DFT results

We ran r²SCAN+rVV10 on a (100) slab of rock-salt ZrC in Fm-3m and found that its surface energy is 1.98 J m-2. As measured, ZrC (Fm-3m) has a mean surface energy of 0.9 J/m².

When the (100) surface of monoclinic Nb6C5 in C2/m is calculated with DFT-r2SCAN, the surface energy is 1.86 J m-2.

We ran DFT-r2SCAN on a (051) slab of FeCo2N3 in Imm2 and found that its surface energy is 1.48 J m-2.

When the (001) surface of Sc6Ta2C7 in C2/m is calculated with DFT-r2SCAN, the surface energy is 1.57 J m-2.

We ran DFT-r2SCAN on a (310) slab of Ga3Pt5 in Cmmm and found that its surface energy is 1.35 J m-2.

We ran DFT-r2SCAN on a (01-12) slab of PbGe51 in R3 (remark: perhaps lowered by a distortion) and found that its surface energy is 0.96 J m-2.

When a (331) slab of Pt2Hf in Fm-3m is calculated with DFT-r2SCAN, the surface energy is 1.07 J m-2.

We ran r²SCAN+rVV10 on a (130) slab of InRu2Lu3 in Cmcm and found that its surface energy is 1.69 J m-2.